Simulation summary

Crystal & Space group & Case & Functional & Ionization potential [eV] \\
\hline
CdHgTe2 & Pnma & (001) surface, 6.0 Å film & TASK & 4.63 \\